Calculated properties

| compound | space group | case | method | result | expt. |
|---|---|---|---|---|---|
| Zr13Zn2 | P-1 | (001) facet | DFT (r2SCAN) | specific surface energy 1.7 J/m² | - |
| C-type Lu2Si2O7 | - | - | an estimate of Ce³⁺'s light (r2SCAN+U ΔSCF and a learned potential's force constants, scaled to measurement) | estimated Eem (Ce³⁺, 5d→4f) 3.35 eV | - |
| V12Ga3Ge | Pmmm | (122) surface | DFT (r2SCAN) | specific surface energy 2.2 J/m² | - |
| Sn16TeS31 | R3m | (11-20) facet | DFT (r2SCAN) | specific surface energy 0.4 J/m² | - |
| CaMo2O4 | I-4m2 | - | hybrid DFT (HSE06) | average volume per atom 12 Å³ per atom | - |
| Y2Ir2Al | Immm | - | DFT-LDA | ΔEf -0.9 eV/atom | - |
| Bi4O4Se3 | Amm2 | Sc substituting for Bi (Sc_Bi) | the study of a defect (r2SCAN, along one configuration coordinate) | defect luminescence FWHM at room temperature 0.43 eV; Huang–Rhys parameter S of the defect center 39.7 | - |
| anglesite (PbSO4) | Pnma | - | r2SCAN+rVV10 | ΔEf -1.6 eV/atom | formation enthalpy = -919.94 kJ/mol (anglesite, 298 K) |